First-principles data

compound; symmetry; system; method; remark; result
Ti2ReRu; No. 225; -; optB88-vdW; -; density of states within about 0.4 eV of the Fermi energy 0.636 states/eV per atom
Ca3ZnCu2O6; No. 10; N-for-O substitution (N_O) (site 3 of 4), 16.7% N doping; rev-vdW-DF2; -; density of states within about 0.4 eV of the Fermi energy 0.246 states/eV per atom
NiIrGeSi; No. 25; -; RPBE; -; density of states within about 0.4 eV of the Fermi energy 0.319 states/eV per atom
HfZr3NbN5; Cm; neutral Zr vacancy (site 3 of 3), 30-atom cell; DFT-PBEsol; -; density of states within about 0.4 eV of the Fermi energy 0.297 states/eV per atom
Si5C2Ge2Sn; No. 160; B-for-C substitution (B_C) (site 1 of 2), 25% B doping; DFT-r2SCAN; -; density of states within about 0.4 eV of the Fermi energy 0.187 states/eV per atom
ThCr2Si2-type YIr2Si2; -; neutral interstitial N (N_i), 25-site supercell; r2SCAN+rVV10; -; density of states within about 0.4 eV of the Fermi energy 0.248 states/eV per atom
RuCuAl4; No. 123; neutral Ru antisite on the Cu site (Ru_Cu), 24-site supercell; DFT-PBEsol; -; density of states within about 0.4 eV of the Fermi energy 0.342 states/eV per atom
TiNbC2; No. 166; -; DFT-PBEsol; -; density of states within about 0.4 eV of the Fermi energy 0.319 states/eV per atom
VAl; No. 123; Ga-for-Al substitution (Ga_Al), 25% Ga doping; DFT-PBEsol; -; density of states within about 0.4 eV of the Fermi energy 0.729 states/eV per atom
ZrLi; No. 129; -; DFT-r2SCAN; -; density of states within about 0.4 eV of the Fermi energy 0.653 states/eV per atom
Hf5CN4; R-3m; -; DFT-PBE; -; density of states within about 0.4 eV of the Fermi energy 0.265 states/eV per atom
In3Cu5O4; No. 3; -; DFT-PBE; doubtful; density of states within about 0.4 eV of the Fermi energy 0.185 states/eV per atom
Co4HfZrSi4; No. 65; -; DFT-PBEsol; -; density of states within about 0.4 eV of the Fermi energy 0.562 states/eV per atom
ordered Si2.5Ge1.5C; No. 160; neutral missing C atom (V_C) (site 2 of 2), 30-site supercell; rev-vdW-DF2; -; density of states within about 0.4 eV of the Fermi energy 0.216 states/eV per atom
Ir2PtNiSi4; No. 6; -; DFT-r2SCAN; -; density of states within about 0.4 eV of the Fermi energy 0.219 states/eV per atom
Si2GeSn; R3m; neutral Sn vacancy, 52-atom cell; DFT (LDA); -; density of states within about 0.4 eV of the Fermi energy 0.173 states/eV per atom
HfNb2Mo3N6; No. 187; -; DFT-PBE; -; density of states within about 0.4 eV of the Fermi energy 0.466 states/eV per atom
NbWMo2S8; Pmm2; I substituting for S (site 4 of 4), 1 in 16; DFT (LDA); -; density of states within about 0.4 eV of the Fermi energy 0.139 states/eV per atom
TiTaSi4; No. 22; neutral missing Si atom (V_Si) (14-fold site), 36-site supercell; DFT-PBEsol; -; density of states within about 0.4 eV of the Fermi energy 0.336 states/eV per atom
TiWAlC; No. 164; neutral C interstitial (C_i), 32-site supercell; PW91; -; density of states within about 0.4 eV of the Fermi energy 0.378 states/eV per atom
NbMoCo4; No. 216; Ta-for-Nb substitution (Ta_Nb), site fraction 1/4; DFT-PBE; -; density of states within about 0.4 eV of the Fermi energy 1.645 states/eV per atom
CaPd2As2; No. 123; -; LAK; -; density of states within about 0.4 eV of the Fermi energy 0.366 states/eV per atom
Sr2CrHfO6; No. 225; -; DFT-r2SCAN; -; "density of states within about 0.4 eV of the Fermi energy 0.311 states/eV per atom; spin polarization around the Fermi energy 99.76 %; maximum site-projected spin moment 2.063 Bohr magnetons"
TiNb2CN2; No. 44; Hf-for-Nb substitution (Hf_Nb) (site 1 of 2), 10% Hf doping; TPSS; -; density of states within about 0.4 eV of the Fermi energy 0.357 states/eV per atom